{"compound": "VNbN2", "space_group": "P-6m2", "system": "+3% biaxial strain in the (11-20) plane", "method": "PBE", "DOS at EF [states/eV per atom]": 0.287, "⟨vF⟩ [10⁵ m/s]": 2.926, "strain energy [meV per atom]": 33.43, "half-trace of the in-plane stress tensor (compression negative) [GPa]": 17.80}
{"compound": "Si4Ge3C", "space_group": "P-43m", "system": "-1.5% [111] uniaxial strain, lateral dimensions fixed", "method": "PBE", "DOS at EF [states/eV per atom]": 0.060, "strain energy [meV per atom]": 2.707, "uniaxial tensile stress (negative in compression) [GPa]": -2.990}